{"formula": "SnCo2Mg2", "sg": "P4/mbm", "xc": "HSE06 hybrid DFT", "remark": "doubtful: it relaxed to a cell whose proportions differ from the given one's by over 8%", "calculated bandgap [eV]": 0.00}
{"formula": "ZnMgSc6O2", "sg": "Fm-3m", "case": "+1.6% biaxial strain parallel to (110)", "xc": "rev-vdW-DF2", "calculated bandgap [eV]": 0.00}
{"formula": "Ni3Pt4Cu", "sg": "I4/mmm", "xc": "BEEF-vdW", "calculated bandgap [eV]": 0.00}
{"formula": "BiMnRb", "sg": "P4/nmm", "xc": "DFT-LDA", "calculated bandgap [eV]": 0.44}
{"formula": "TaCo", "sg": "Pm-3m", "xc": "HSE06 hybrid DFT", "remark": "not the ground state", "calculated bandgap [eV]": 0.00}
{"formula": "ZnCuAgY3Cd3", "sg": "P-6", "xc": "optB88-vdW", "calculated bandgap [eV]": 0.00}
{"formula": "Si7C5Ge2", "sg": "R3m", "xc": "HSE06 hybrid DFT", "calculated bandgap [eV]": 0.00}
{"formula": "L10-ordered GaMn", "xc": "HSE06 hybrid DFT", "remark": "not the ground state", "calculated bandgap [eV]": 0.00}
{"formula": "Ba3SSe2", "sg": "Immm", "case": "under +1.5% shear between [001] and [100]", "xc": "DD-r2SCANH", "calculated bandgap [eV]": 3.47}
{"formula": "IrLu3O6", "sg": "R-3", "case": "in the unit cell of Sc3IrO6", "xc": "B3PW91", "calculated bandgap [eV]": 4.45}
{"formula": "Sr2FeWO6", "sg": "Fm-3m", "case": "spins alternating (111) planes", "xc": "HSE06 hybrid DFT", "remark": "doubtful: the run may have ended in a false, metastable or unconverged electronic or spin state", "calculated bandgap [eV]": 2.46}
{"formula": "GeSe2", "sg": "Fdd2", "case": "+2.4% biaxial strain in the (100) plane", "experiment": "unstrained GeSe2 (amorphous): optical gap = 2.1 eV (298 K)", "xc": "revM06", "calculated bandgap [eV]": 4.21}